Computed values

Within PW91, WSBr (space group No. 216) is found to have a mean electron mass of 0.72 electron masses.
MgPbHfTiO6 (space group No. 160) was studied in GGA-PBE, where its mean electron mass equals 1.03 electron masses.
ordered AlSb0.875As0.125 (space group No. 42) was studied in GGA-PBEsol, where its mean electron mass equals 0.22 electron masses.
A 2D sheet of InTe (space group No. 194) (2 layers) was studied in r2SCAN+rVV10, where its mean electron mass equals 0.32 electron masses.